First-principles data

We ran r2SCAN meta-GGA on the (11-20) facet of InGaTe$_2$ (R-3m) (6.4-Å-thick slab) and found that its density of states within about 0.2 eV of the Fermi level is 0.270 states/eV per atom. We ran rev-vdW-DF2 on a (001) film of NiSi (t ≈ 8 Å, outermost Si atoms replaced with Ge) and found that its work function is 4.8 eV. When BiTiO$_3$ (P4mm) is calculated with MACE-MPA-0 (machine-learned potential), the volume is 13 Å³/atom. We ran PBE+D3(BJ) on the (100) facet of BaBiO$_2$Br (I4mm) (4.1-Å-thick slab) and found that its electron affinity is 2.8 eV. We ran r2SCAN meta-GGA on SnAl2O4 (Ama2) and found that its hole mass (harmonic mean over directions) is 1.723 m_e. We ran MACE-MPA-0 (machine-learned potential) on the (111) surface of L12 AlFe3 (Pm-3m) (8.3 Å film) and found that its surface energy is 2.0 J/m2. When the (110) surface of Ti2VN3 (I4/mmm) (8.3 Å film) is calculated with r2SCAN meta-GGA, the surface energy is 1.4 J/m2. We ran SevenNet-0 (machine-learned potential) on platinum substituting for nickel in RuNi (R-3m) (1/16 substitution) and found that its substitution energy is -0.2 eV.